{"formula": "fluorinated monoclinic HfO2(001), with 7.6 bridging F per nm²", "case": "recoil ejection of HfF from the surface, kick along the outward normal to the group HfF as a whole with ligands that it shared with its neighbours, which has 4 Hf-O, 1 Hf-F and 1 F-Hf bonds to the surface and whose Hf lies 1.13 Å below the highest atom, 1.06 nm² cell at 0 K, one trajectory after a recoil of 14.26 eV", "xc": "r2SCAN molecular dynamics", "remark": "may be off, as the trajectory didn't conserve energy well", "magnetic moment within the HfF's atomic spheres (at 184.87 fs) [μB]": 0.00, "magnetic moment within the HfF's atomic spheres (at 247.78 fs) [μB]": 0.00}
{"formula": "amorphous Al2O3 with 7.2×10¹⁴ OH/cm²", "case": "reaction [C2H5O]* + MoO2Cl2 → Cl* + [C2H5O]MoO2Cl at a full inhibitor layer of ethanol (bound by EtOH + OH* → C2H5O* + H2O; 5.4 per nm²), slab cell with a surface area of 1.11 nm²", "xc": "HSE06-D3(BJ)//r2SCAN+rVV10", "remark": "not checked against measurements; an unconfirmed saddle; one patch of a glass that a learned potential made; the slab has a lower form", "transition-state energy (relative to the separated reactants) [eV]": -0.62, "activation barrier (from the adsorbed state) [eV]": 0.32}
{"formula": "amorphous SiO2 with 4.1×10¹⁴ OH/cm²", "case": "reaction O-H* + Hf(NMe2)4 → O-Hf(NMe2)3* + HNMe2 (Hf(NMe2)4 = tetrakis(dimethylamido)hafnium) at a full inhibitor layer of CF3COOH (bound by CF3COOH + OH* → C2O2F3* + H2O; 3.4 per nm²), 1.45 nm² surface unit cell, gas-phase pressure of 10 Pa", "xc": "transition-state theory on rev-vdW-DF2//r2SCAN+rVV10", "remark": "not checked against measurements; from a constrained structure, not a true saddle; one patch of a glass that a learned potential made; the slab has a lower form; with estimated vibrations", "log10 of the rate constant of the reaction from the adsorbed state in s⁻¹ (250 °C)": 6.2}
{"formula": "isolated Fe⁰–Zr⁰ atom pair", "case": "most stable electronic state found within the spin-unrestricted approach", "xc": "scalar-relativistic r2SCAN", "net number of unpaired spins (0.6 Å apart)": 2, "net number of unpaired spins (0.7 Å apart)": 0.00, "net number of unpaired spins (0.8 Å apart)": 0.00, "net number of unpaired spins (0.9 Å apart)": 0.00, "net number of unpaired spins (1 Å apart)": 0.00, "net number of unpaired spins (1.1 Å apart)": 0.00}
{"formula": "tmeda adsorbed on Si-terminated CoSi2(111) precovered with 16.1 Si per nm²", "case": "1.12 nm² cell, tmeda: tetramethylethylenediamine", "xc": "r2SCAN+rVV10//rev-vdW-DF2", "remark": "the same calculation in rev-vdW-DF2 missed its lab check on clean surfaces", "adsorption energy (negative if bound) [eV]": -1.49, "change in adsorption energy from the clean surface (positive if weaker) [eV]": 0.39}
{"formula": "the gas-phase dissociation CH2FCl⁺ → CH2Cl⁺ + F", "xc": "ωB97M-V//ωB97X-D3(BJ)", "remark": "not checked against measurements", "dissociation energy at 0 K [eV]": 1.88}
{"formula": "gaseous NEt3", "case": "name: triethylamine", "xc": "binary-encounter-Bethe (BEB) theory on Hartree-Fock orbitals with an ωB97M-V threshold", "remark": "not checked against measurements", "total electron-impact ionization cross section at 8 eV [Å²]": 0.00389, "total electron-impact ionization cross section at 10 eV [Å²]": 0.373, "total electron-impact ionization cross section at 12 eV [Å²]": 0.723, "total electron-impact ionization cross section at 15 eV [Å²]": 1.96, "total electron-impact ionization cross section at 20 eV [Å²]": 5.86, "total electron-impact ionization cross section at 30 eV [Å²]": 12.0}
{"formula": "gas-phase dissociative ionization e⁻ + CoCl2(tmeda) → CoCl2 + tmeda⁺ + 2 e⁻", "case": "tmeda: tetramethylethylenediamine", "xc": "ωB97M-V//ωB97X-D3(BJ)", "remark": "not checked against measurements", "thermochemical threshold energy at 0 K [eV]": 9.46}